Simulation summary

- Al2 Mg1 O4 [R3m], uniaxial strain ε = -1.2% along [11-20]: GGA-PBEsol (remark: doubtful) reciprocal of the direction-averaged inverse hole effective mass 3.180 mₑ